SiMe3(NHSiMe3) adsorbed on TiN(111), with a full layer of O in the places of the next N, coverage 0.68 per nm², intact by rev-vdW-DF2 (remark: not checked against measurements; an idealized termination; a bond of the surface opens) => electronic adsorption energy ΔE_ads, exothermic negative -1.00 eV
amorphous In-Ga-Zn oxide (In:Ga:Zn = 1:1:4), O atom (bonded to 1 Ga and 2 Zn at 1.84 to 1.94 Å), defect-free, quenched sample 4 by r²SCAN (remark: such values missed their lab check; a learned potential made the glass) => ¹⁷O QCC (C_Q) 1.75 MHz, EFG tensor asymmetry 0.57
the gas-phase dissociation Hf(OMe)4(AsH3) → Hf(OMe)4 + AsH3 by B2GP-PLYP-D3(BJ)//ωB97X-D3(BJ) (remark: not checked against measurements) => D_0 0.17 eV
a-InGaZnO (In:Ga:Zn = 4:2:3), O atom (bonded to 2 In and 1 Zn; 3.50 Å from the defect) at interstitial H (charge -1; as H on metal; nearest metals In at 1.7 Å, In at 2.4 Å, In at 3.1 Å, Zn at 3.3 Å and Zn at 3.6 Å) by LAK on r2SCAN geometries (remark: such values missed their lab check; a learned potential made the glass; usually not the lowest form at this charge; the sign means little, as η is near 1) => ¹⁷O QCC (C_Q) -3.00 MHz
a-InGaZnO (In:Ga:Zn = 3:1:1), Ga atom (with a share of the trapped electrons; neighbours O at 1.87, 1.87 and 1.92 Å; nearest metal Zn at 2.33 Å; 3.32 Å from the defect) at interstitial H (charge -1; as a hydroxyl; nearest metals In at 2.6 Å, In at 2.6 Å, In at 3.2 Å, Ga at 3.3 Å and Zn at 3.7 Å) by HSE06 ΔSCF on r2SCAN geometries (remark: not checked against measurements; a learned potential made the glass; metals trap two of the electrons, and in HSE06 such forms are almost never as stable as charge +1; without the cell's charged background, about 0.2 eV higher per unit of positive charge) => Ga 2p binding energy relative to the average for gallium in the defect-free film -0.85 eV
SiF2 on Si(100)(2×1) with a single OH and a single H on each dimer, the OH groups aligned on one side of the row, molecularly adsorbed at 0.85 per nm² by HSE06-D3//r2SCAN+rVV10 (remark: not checked against measurements; at best metastable, as a reacted form is lower in r2SCAN+rVV10) => electronic adsorption energy ΔE_ads, exothermic negative -1.02 eV
benzene adsorbed on bare Co(0001), molecularly adsorbed at 1.19 per nm² by rev-vdW-DF2 (remark: the same calculation in r2SCAN+rVV10 missed its lab check) => electronic adsorption energy ΔE_ads, exothermic negative -1.56 eV
aqueous cleavage of the In-O bond of In(OH)2(H2O)-OZn(OH)(H2O)2 (a cluster model of an oxide of In, Ga, Zn or Sn, such as IGZO or ITO) by oxalic acid, microsolvated by 3 extra waters, 1 mol/L etchant, metal binds the entering ligand first by PBE0-D3(BJ)/SMD//B3LYP-D4 (remark: this method missed its lab check; the metal has fewer neighbors than in many solids, so may react far more easily than its film; the metal may hold too few waters; ωB97M-V's barriers on metals are below measured ones; forms with a further bridge, which can be much lower, were left out) => effective activation Gibbs energy at 25 °C (maximum rise above the lowest preceding minimum, reactants included) 36.6 kJ/mol, log10 of the Eyring rate constant per bond (s⁻¹) at 25 °C and 1 M etchant 6.4
Hf in place of Al at the 180° domain wall on (10-10) in wurtzite AlN, the zigzag inversion boundary IDB*, at +2% biaxial strain across the polar axis, charge +1, one defect per 93 Å² of wall, wall moving held flat by r2SCAN+rVV10 (remark: not checked against measurements; uncorrected for its images' field, which can attract the wall) => ΔE‡ of the domain-wall step through the defect, easier direction 2.275 eV, energy barrier for the domain wall to step through the defect in the harder direction 2.313 eV, overall DW propagation barrier across the defect site (easier direction) 2.593 eV, ΔE_barrier for the DW to pass the defect, overall, harder direction 2.641 eV
chlorinated monoclinic HfO2(-111), with 9.2 Cl per nm², ligand transfer Cl* + Zn(C2H5)2 → C2H5* + ZnCl(C2H5), which hands C2H5 to a top Hf atom (originally bonded to 4 O and 3 Cl), 1.31 nm² cell by ωB97M-V//r2SCAN+rVV10 (remark: r2SCAN+rVV10 missed its lab check on barriers; a lower path may exist; includes the strain of a crowded layer; the product has a lower form; the products lie above the transition state; the saddle covers only part of the step) => largest cumulative energy rise from any state to a later one on the reaction and desorption pathway 1.54 eV
adlayer of IrCp on Si-terminated IrSi(011) (axes b < a < c), cell cross-section 1.57 nm^2 by r2SCAN+rVV10//rev-vdW-DF2 (remark: not checked against measurements) => average formation energy per adsorbed species at 0.6 per square nanometre, referred to solid iridium and the gases CH4 and H2 5.08 eV, average formation energy per adsorbed species at 1.3 per square nanometre, referred to solid iridium and the gases CH4 and H2 5.08 eV, average formation energy per adsorbed species at 1.9 per square nanometre, referred to solid iridium and the gases CH4 and H2 5.09 eV, average formation energy per adsorbed species at 2.5 per square nanometre, referred to solid iridium and the gases CH4 and H2 5.07 eV, average formation energy per adsorbed species at 3.2 per square nanometre, referred to solid iridium and the gases CH4 and H2 5.45 eV, average formation energy per adsorbed species at 3.8 per square nanometre, referred to solid iridium and the gases CH4 and H2 5.84 eV
clean Ru(0001) surface, reaction [C6H17NSi2]H* + Hf(NMe2)4 → [C6H17NSi2]Hf(NMe2)3* + HNMe2 (Hf(NMe2)4 = tetrakis(dimethylamido)hafnium) at a full inhibitor layer of hexamethyldisilazane (bound by SiMe3(NHSiMe3) → Si2C6H18N* + ½ H2; 1.9 per nm²), 1.57 nm² slab cell, gas phase at 10 Pa by transition-state theory on rev-vdW-DF2//r2SCAN+rVV10 (remark: not checked against measurements; other bonds change too; with estimated vibrations) => common logarithm of the net per-site reaction rate in s⁻¹ at 150 °C, competition from other reactions ignored -5.2, common logarithm of the net per-site reaction rate in s⁻¹ at 250 °C, competition from other reactions ignored -5.5, common logarithm of the net per-site reaction rate in s⁻¹ at 350 °C, competition from other reactions ignored -5.7
fcc Ir [Fm-3m], Ir migration by the vacancy mechanism, path: a nearest-neighbour hop by r²SCAN => E_mig 2.66 eV
gallium mononitride (GaN), complex of Ga-site B and a N self-interstitial (B(Ga)–N(i)), lowest-energy structure taken separately for each charge by HSE06 (remark: not checked against measurements) => relaxation volume in charge state +1 with the Fermi level at the valence band maximum -0.2 Å3, ΔV_rel (q = +1, EF = EC) 5.9 Å3, change in formation energy per unit tensile biaxial strain in the (001) plane for charge state +1 with the Fermi level at the valence band maximum -84 meV/%, minimum ∂E_form/∂ε over orientations, uniaxial tension along [100] with lateral relaxation, charge state +1, Fermi level at Ev -74 meV/%, max ∂E_form/∂ε for [100] uniaxial stress, tension positive, maximum taken over orientations, charge state q = +1, εF = VBM 62 meV/%
bixbyite indium sesquioxide [Ia-3, No. 206], complex of In-site Si and the O vacancy (Si(In)–V(O)), charge +3, on the In site with 6 O at 2.13 to 2.23 Å, atom: In with 5 O at 2.10 to 2.25 Å, 2.3 Å from the defect by r²SCAN => ground-state partial charge on indium from Bader analysis 1.87 e, change in In Bader charge relative to the perfect crystal -0.07 e
Ni(CH3N(CH3)CH2CHN(CH3)CH3)Cl2 adsorbed on the Ni(111) surface by rev-vdW-DF2 (remark: some starts fell apart, so it may be short-lived) => longest Ni–Cl bond in the adsorbed species 2.33 angstrom
clean W(110) surface, reaction SiH2I2 → SiH2I* + I* at a full inhibitor layer of aniline (bound by aniline → C6H6N* + ½ H2; 2.0 per nm²), less one molecule per cell,, 1.48 nm² slab cell, gas phase at 10 Pa by transition-state theory on optB88-vdW//r2SCAN+rVV10 (remark: not checked against measurements; an upper limit; other bonds change too; with estimated vibrations) => common logarithm of the net per-site reaction rate in s⁻¹ at 250 °C, competition from other reactions ignored 4.1, common logarithm of the net per-site reaction rate in s⁻¹ at 400 °C, competition from other reactions ignored 4.1, common logarithm of the net per-site reaction rate in s⁻¹ at 550 °C, competition from other reactions ignored 4.0
polar orthorhombic Pca2₁ ZrO2 with an O vacancy at the 180° domain wall on (100), with the tetragonal pattern reversed and the polar layers in register, charge 0, defect at (0.25, 0.75, 0.25) of the non-polar parent's cell, 3-fold O site, one defect per 51 Å² of wall by LDA on r2SCAN+rVV10 geometries (remark: not checked against measurements; the wall slides freely from some places) => defect–wall interaction energy, with attraction counted as positive 0.342 eV
3C-carborundum [F-43m, No. 216], C-site K (K(C)), charge state +3 by HSE06 (partly with r2SCAN force constants) + T-matrix (remark: not checked against measurements; the defect's scattering is probably a little low; a weak resonance can come from the cell's size; from a small supercell, whose images affect the defect strongly) => resonant frequency of phonon–defect scattering 3.2 THz
cyclo[CH(CH3)CH2CH2CH2CH2CH2]* on Mo(110) by r2SCAN+rVV10//rev-vdW-DF2 (remark: the same calculation in rev-vdW-DF2 missed its lab check on binding energies) => harmonic Gibbs free energy of adsorption at 10 Pa and 200 °C 0.28 eV, harmonic Gibbs free energy of adsorption at 10 Pa and 300 °C 0.53 eV, harmonic Gibbs free energy of adsorption at 10 Pa and 400 °C 0.78 eV
antipolar o-Hf0.5Zr0.5O2 (Pbca) with Ge substituted at 6.25% of the cation sites, εxx = εyy = +2% referred to the polar phase's (001) plane, this phase's own lowest-energy orientation, one SQS realization, Hf15Zr15Ge2O64 by r2SCAN+rVV10 (remark: not checked against measurements) => calculated band-gap energy (counting any defect levels) 3.74 eV
adsorbate-free Si(001)-(2×1) strained biaxially by −3.0% in the surface plane, reaction Te (adatom) + Si (top layer) → Te (top layer) + Si (adatom) (an adatom's exchange into the top layer), periodic surface cell, 2.22 nm² by r2SCAN+rVV10 (remark: not checked against measurements) => barrier height 1.82 eV, activation energy of the reverse reaction 0.81 eV
CO adsorbed on Al/Ni-terminated NiAl(110), cell cross-section 0.94 nm^2 by rev-vdW-DF2 (remark: not checked against measurements; a forced packing, past saturation) => average binding energy per adsorbate at 14.9 per nm², with negative meaning bound -0.60 eV, average binding energy per adsorbate at 17.0 per nm², with negative meaning bound -0.34 eV
initially clean cubic TaN(100) with 5.2 nm⁻² of N replaced, each by 3 Cl, 0.77 nm^2 surface supercell by r2SCAN+rVV10 (remark: a rebuilt layer, which a real surface needn't reach; from a provisional projection; r2SCAN+rVV10's magnetism here may be an artefact; the slab may be too thin; the starting surface has a lower form) => mean ICOHP of the intact Ta–N back bonds before modification, for surface Ta bonded to 1 Cl of the added atoms -3.87 eV, mean ICOHP of the intact Ta–N back bonds after modification, for surface Ta bonded to 1 added Cl -3.89 eV
a-InGaZnO (In:Ga:Zn = 10:1:1), In atom (bonded to 6 O; to 5 O without the defect; 3.55 Å from the defect) at interstitial H (charge -1; as a hydroxyl; nearest metals In at 2.6 Å, Zn at 2.6 Å, In at 2.7 Å, In at 2.8 Å and Zn at 2.9 Å) by HSE06 on r2SCAN geometries (remark: such values missed their lab check, which had only other elements; a learned potential made the glass; it may ionize in a larger cell; metals trap two of the electrons, and in HSE06 such forms are almost never as stable as charge +1; the sign means little, as η is near 1) => nuclear quadrupole interaction constant C_Q(¹¹⁵In) 252 MHz
SiGe (F-43m) with In on 3.7% of the Si sites (8.7×10²⁰ cm⁻³), ordered alloy, periodic array of neutral dopants, at the undoped r2SCAN lattice, no spin-orbit coupling by LAK on r2SCAN geometries (remark: the same calculation in HSE06 missed its lab check) => rigid-band m*_opt of the dopant-free host at matched hole concentration 0.342 m_0, unscreened Drude plasma frequency of the pure host with equivalent rigid-band hole doping 1.87 eV
(Ga, Ta) co-doped monoclinic Hf0.5Zr0.5O2 (P21/c) with 6.25% Ga and 6.25% Ta on the cation sites, stress-free, Hf14Zr14Ga2Ta2O64 SQS supercell, one configuration by PBEsol => direction-averaged clamped-strain static permittivity 20.1, smallest eigenvalue of the static εr tensor at zero strain change 16.7, ε2^S (static, ε1^S ≤ ε2^S ≤ ε3^S, principal values) 21.0, highest principal static k value at fixed strain 22.8
gaseous MgMe2, name: dimethylmagnesium by CCSD(T)//ωB97X-D3(BJ) (remark: not checked against measurements; the ion is at best metastable) => adiabatic electron affinity 0.06 eV, vertical electron detachment energy of the anion 0.44 eV
gas-phase dissociative ionization e⁻ + SiH2(nPr) → SiH2 + nPr⁺ (rearranged) + 2 e⁻ by PBE0-D3(BJ)//ωB97X-D3(BJ) (remark: not checked against measurements) => thermochemical threshold Eth(0 K) 9.95 eV
polar orthorhombic ZrO2 (space group 29) with cation-site Mg at 3.12% and compensating O vacancies on 1.56% of the O sublattice, (001) film, +2% biaxial strain, Zr31MgO63 SQS cell, homogeneous polarization switching via Pbcm with O crossing the cation planes by LDA (remark: the same calculation in r2SCAN+rVV10 missed its lab check; real films switch at far lower fields) => homogeneous-switching coercive field from the path's steepest slope, forward 13.5 MV/cm, intrinsic coercive field from the maximum slope of the switching path, backward 13.5 MV/cm
a Ge dangling bond (backed by three Ge) near the interface of Al2O3 on Ge(001), 0.7 Å into the Ge from interface 1, the upper (001) face of Ge against Al2O3, total charge +1, reaction: among the atoms of Ge-H + H in a bond of the channel, a step that breaks Ge-Ge, Ge-H, Ge-O and Ge-H and forms Ge-Ge, Ge-O and O-H by HISS (remark: one path at one site in one model; a more direct path may be much lower; an end point may not be fully relaxed; more than one step, with one saddle converged; the path dips below its end; not checked against measurements) => reverse reaction barrier 1.98 eV
a-SiO2 with a surface OH coverage of 4.1 per nm², MoO2Br2 adsorbed on a full inhibitor layer of bis(dimethylamino)dimethylsilane (bound by SiMe2(NMe2)2 + H* → SiC4H12N* + C2H7N; 2.1 per nm²), 1.45 nm² slab cell, gas phase at 10 Pa by transition-state theory on HSE06-D3(BJ)//r2SCAN+rVV10 (remark: not checked against measurements; one patch of a glass that a learned potential made; the slab has a lower form; with estimated vibrations) => common logarithm of the fraction of sites occupied by the intact molecule at equilibrium at 400 °C, disregarding reactions -8.1